Computed values

r2SCAN-L run on Ni4Co in No. 12 (remark: doubtful: it includes the strain energy of another functional's geometry) finished: enthalpy of formation = 0.0 eV per atom
DFT-HSE06 run on Rh2YCeP2 in No. 7 finished: enthalpy of formation = -1.5 eV per atom
DFT-PBEsol run on SnCr4S8 in No. 216 finished: enthalpy of formation = -0.6 eV per atom
DFT-PBEsol run on MgCu2SiSe4 in I-42m finished: enthalpy of formation = -0.5 eV per atom
DFT-r2SCAN run on V7Ge in No. 139 finished: enthalpy of formation = -0.1 eV per atom
DFT (LDA) run on NiPtCo4Fe6 in No. 99 (remark: doubtful: it includes the strain energy of another functional's geometry) finished: enthalpy of formation = 0.1 eV per atom
DFT-HSE06 run on CuWTa2 in No. 123 (remark: doubtful: it includes the strain energy of another functional's geometry) finished: enthalpy of formation = 0.1 eV per atom
r2SCAN-L run on NaFeP in P4/nmm (remark: doubtful: it includes the strain energy of another functional's geometry) finished: enthalpy of formation = -0.5 eV per atom